With DFT (r2SCAN), we obtain for a Ga atom (bonded to 4 O; 3.64 Å from the defect) at an O vacancy holding one H (charge +1; as H on metal; the missing O was bonded to 1 Ga and 3 Zn; nearest metals Zn at 1.7 Å, Zn at 2.0 Å, Ga at 2.1 Å, Zn at 2.9 Å and Ga at 3.4 Å) in a-GaZnO (Ga:Zn = 1:1) (remark: not checked against measurements; a learned potential made the glass; without the cell's charged background, about 0.2 eV higher per unit of positive charge; with the core hole its sign may differ) an initial-state Ga 1s binding-energy shift (relative to its element's mean in the defect-free film) of -0.34 eV and an initial-state Ga 1s binding-energy shift (relative to the same atom without the defect) of 0.07 eV.

Calculations on a Ga atom (bonded to 4 O; 3.96 Å from the defect) at an O vacancy with one H 2.2 Å away (charge -1; as H on metal; the missing O was bonded to 2 Ga and 1 Zn; the metals nearest to the vacant site are Ga at 1.4 Å, Ga at 1.6 Å, Zn at 2.4 Å, Ga at 2.7 Å and Zn at 3.1 Å) in a-GaZnO (Ga:Zn = 5:1) with DFT (r2SCAN) (remark: not checked against measurements; a learned potential made the glass; metals trap two of the electrons; without the cell's charged background, about 0.2 eV higher per unit of positive charge; with the core hole its sign may differ) yield an initial-state Ga 1s binding-energy shift (relative to its element's mean in the defect-free film) of 0.44 eV and an initial-state Ga 1s binding-energy shift (relative to the same atom without the defect) of 0.06 eV.

With DFT (r2SCAN), we obtain for a Ga atom (bonded to 4 O; 2.77 Å from the defect) at interstitial H (charge +1; as a hydroxyl; nearest metals Ga at 2.4 Å, Zn at 2.5 Å, Zn at 2.6 Å, Ga at 2.8 Å and Ga at 3.1 Å) in a-GaZnO (Ga:Zn = 2:1) (remark: not checked against measurements; a learned potential made the glass; without the cell's charged background, about 0.2 eV higher per unit of positive charge; with the core hole its sign may differ) an initial-state Ga 1s binding-energy shift (relative to its element's mean in the defect-free film) of 0.48 eV and an initial-state Ga 1s binding-energy shift (relative to the same atom without the defect) of 0.06 eV.